{"formula": "S at the bcc Mo Σ17 (530)[001] symmetric tilt grain boundary", "case": "one solute atom per 0.87 nm²", "xc": "r2SCAN meta-GGA", "remark": "this method missed its lab check", "ΔE_seg for the most stable segregation site, bulk Mo substitutional reference (negative = attractive) [eV]": -2.52}